Co3F10 (space group P21), couplings: orders-hse06, transition: Néel, kelvin: 300 / UppASD on a fit to orders in HSE06 / frequency at the top of the magnon spectrum at 300 K 12.2 THz / linewidth of the highest-frequency magnons at 300 K 2.0 THz / T_N used for spin dynamics 398 K